Computed values

Within SevenNet-0 (machine-learned potential), the (010) facet of HfZrCN (P2_1/m) (8.1 Å film) is found to have a surface energy of 2.6 J/m².
Within DFT (PBEsol), the (110) facet of metacinnabar (mercury(II) sulfide) (6.3 Å film) is found to have a surface energy of 0.3 J/m².
Within r2SCAN+SOC, the (111) surface of AuSn2 (Fm-3m) (15.4 Å film) (remark: doubtful: it includes the strain energy of another functional's geometry) is found to have a surface energy of 0.4 J/m².
The (001) facet of ordered Zr0.5Ti0.5O2 (P2/c) (10.2 Å film) was studied in DFT-LDA (remark: doubtful: it includes the strain energy of another functional's geometry), where its surface energy equals 1.4 J/m².
Within PET-OMAD-S+D3(BJ) (machine-learned potential), the (110) facet of indium mononitride (InN) (F-43m) (10.6 Å film) is found to have a surface energy of 1.8 J/m².
Within DFT-LDA, the (110) facet of lead tin selenide (Pb4SnSe5) (I4/mmm) (12.1 Å film) (remark: doubtful: it includes the strain energy of another functional's geometry) is found to have a surface energy of 0.3 J/m².
The (100) surface of Al3As2Sb (I-4m2) (4.2 Å film) was studied in DFT (PBEsol) (remark: doubtful: it includes the strain energy of another functional's geometry), where its surface energy equals 0.6 J/m².
The (11-20) facet of ordered Sc0.5In0.5N (R-3m) (8.2 Å film) was studied in PET-OMAD-S (machine-learned potential), where its surface energy equals 2.2 J/m².
The (010) facet of titanium monosilicide (TiSi) (Cmmm) (12.3 Å film) was studied in DFT (PBEsol), where its surface energy equals 1.4 J/m².
Within PET-OMat-S (machine-learned potential), the (100) facet of lithium nickel phosphide (LiNiP) (P4/nmm) (3.7 Å film) is found to have a surface energy of 0.9 J/m².
Within DFT (PBE), the (11-20) facet of CuPt-ordered InP0.5As0.5 (6.3 Å film) (remark: doubtful: it includes the strain energy of another functional's geometry) is found to have a surface energy of 0.5 J/m².
The (010) surface of HfTiSi2 (P21/m) (7.4 Å film) was studied in DFT (PBE), where its surface energy equals 1.8 J/m².
Within DFT (PBE), the (010) facet of TaW2 intermetallic (Fmmm) (11.5 Å film) is found to have a surface energy of 3.0 J/m².
Within DFT-LDA, the (100) facet of ordered Ta0.5Nb0.5Se4 (P422) (18.0 Å film) (remark: doubtful: it includes the strain energy of another functional's geometry) is found to have a surface energy of 0.2 J/m².
The (010) facet of ordered In0.5Ga0.25Al0.25As0.75P0.25 (Cm) (10.3 Å film) was studied in PET-MAD-S 1.6 (machine-learned potential), where its surface energy equals 0.7 J/m².
Within DFT (r2SCAN), the (11-20) facet of tantalum monophosphide (TaP) (P-6m2) (11.6 Å film) (remark: doubtful: it includes the strain energy of another functional's geometry) is found to have a surface energy of 2.7 J/m².
Within SevenNet-l3i5 (machine-learned potential), the (001) facet of zinc tin trioxide (ZnSnO3) (C2/m) (22.6 Å film) is found to have a surface energy of 0.8 J/m².
The (001) facet of Ni3Ga2Sn2 intermetallic (C2/m) (14.7 Å film) was studied in DFT (PBE), where its surface energy equals 0.8 J/m².
The (100) facet of Ag2CuSn intermetallic (Pmn2_1) (9.2 Å film) was studied in WC (remark: doubtful: it includes the strain energy of another functional's geometry), where its surface energy equals 0.8 J/m².
The (010) facet of zirconium tantalum carbide (ZrTa2C3) (Pmmn) (6.8 Å film) was studied in DFT (PBE), where its surface energy equals 1.4 J/m².
Within DFT (PBEsol), the (11-20) facet of CuPt-ordered In0.5Ga0.5Sb (4.5 Å film) is found to have a surface energy of 0.4 J/m².
Within DFT (r2SCAN), the (0001) facet of 4H-metallic silver (P6_3/mmc) (4.8 Å film) (remark: doubtful: it includes the strain energy of another functional's geometry) is found to have a surface energy of 0.9 J/m². In experiments on Ag (Fm-3m), the mean surface energy is 1.12 J/m² (solid at melting point).
The (100) facet of D023 zirconium trialuminide (6.0 Å film) was studied in r2SCAN+D3(BJ), where its surface energy equals 2.1 J/m².
Within DFT (PBEsol), the (100) facet of Cs2SnBrCl5 (I4mm) (7.4 Å film) is found to have a surface energy of 0.1 J/m².